| formula | space group | case | functional | remark | largest spin moment on one atom [μB] |
|---|---|---|---|---|---|
| Cr5Al | Cmmm | - | DFT-r2SCAN | doubtful | 2.859 |
| NiAgF2 | R-3m | (11-20) surface, 4.4 Å film | DFT-r2SCAN | - | 1.742 |
| Sc6ReO12 | R-3 | (10-11) surface, 11.7 Å film | vdW-DF-cx | - | 0.640 |
| vanadia (V2O5) | P-1 | Re on the vanadium site (Re_V) (5-fold site), 1 in 8 | rVV10 | doubtful: differences from other cells or methods may come from unequal k-meshes, smearings or other settings | 0.338 |
| inverse spinel copper(II) gallate | Imma | - | DFT-r2SCAN | - | 0.696 |
| CrNi6Sn | P4/mmm | Mn substituting for Cr, 1 in 4 | r²SCAN+rVV10 | - | 3.685 |
| H6AsNO4 | I-42d | S substituting for N, 1 in 4 | DFT-r2SCAN | doubtful: the cell's symmetry or starting geometry may have kept it from a lower structure | 0.163 |
| NiB2SiO6 | R-3 | - | DFT-r2SCAN | - | 1.727 |
| ZnCr2GeO6 | R3 | - | vdW-DF2 | - | 2.809 |
| Rb2RhCo2S4 | Fmmm | - | r²SCAN+rVV10 | - | 1.188 |
| Cu2FeSiSe4 | Fmm2 | - | vdW-DF2 | - | 2.963 |
| Li2UBr6 | C2/m | (010) surface plane, 11.7 Å film | DFT-PBEsol | - | 1.919 |